Calculated properties

## uncovered (111) face of platinum, surface Pt atom (bonded to 9 Pt, and to C of the adsorbate; 0.2 Å above the adsorbate-free surface's top heavy atom) beside the adsorbed product of the step InMe3 → InMe2* + Me*, θ = 0.94 nm⁻²
r²SCAN ΔSCF on r²SCAN+rVV10 geometries results
remark: its lab check passed, but had no case like this; the program warned about the relaxation's electronic state; the product may have lower forms
binding energy of the Pt 4f7/2 photoemission line (zero at the Fermi level, calibrated using one measured line): 71.54 eV
XPS chemical shift of Pt 4f7/2 from the substrate component: 0.48 eV
initial-state part of BE(Pt 4f7/2) − BE(substrate Pt 4f7/2): 0.01 eV
Pt 4f7/2 XPS shift due to final-state effects, measured from the substrate's own peak: 0.47 eV